## an O vacancy with added NH near the interface of amorphous HfO2 on amorphous In2O3, 2.0 Å into the amorphous HfO2 from interface 1
TASK results
remark: one site in one model; the passivant doesn't stay bonded at the defect; the defect moves or rebonds away from this site; a nearby site is lower; a lower state of another sort isn't counted; includes a wider rearrangement of the stack; the same calculation in HSE06 missed its lab check
+6/+4 CTL referenced to the VBM of amorphous In2O3: 0.14 eV